Simulation summary

rev-vdW-DF2 predicts that Al[CH3CH(CH2)CH3]3 adsorbed on NiAl(100) terminated by a layer of Al atoms (remark: some starts fell apart, so it may be short-lived) has an adsorption-induced change in zero-point energy of -0.07 eV, a Bader charge on the adsorbate (net) of -0.56 e, a work function change upon adsorption at one adsorbate per 1.49 nm² of -0.43 eV and a highest harmonic vibrational frequency of the adsorbate of 3000 1/cm.
rev-vdW-DF2 predicts that Al(C2H5)F2 adsorbed on Al-terminated D023-ZrAl3(110) has an adsorption-induced change in zero-point energy of 0 eV, a Bader charge on the adsorbate (net) of -1.05 e, a work function change upon adsorption at one adsorbate per 1.47 nm² of 0.12 eV and a highest harmonic vibrational frequency of the adsorbate of 2961 1/cm.
rev-vdW-DF2 predicts that Al(CH3CH(CH2)CH3)2Cl on Al-terminated Ni2Al3(10-11) has an adsorption-induced change in zero-point energy of -0.06 eV, a Bader charge on the adsorbate (net) of -0.65 e, a work function change upon adsorption at one adsorbate per 1.93 nm² of -0.03 eV and a highest harmonic vibrational frequency of the adsorbate of 3005 1/cm.
rev-vdW-DF2 predicts that PtI2 adsorbed on Pt(111) has an adsorption-induced change in zero-point energy of 0.02 eV, a Bader charge on the adsorbate (net) of 0.13 e, a work function change upon adsorption at one adsorbate per 1.29 nm² of -0.53 eV and a highest harmonic vibrational frequency of the adsorbate of 158 1/cm.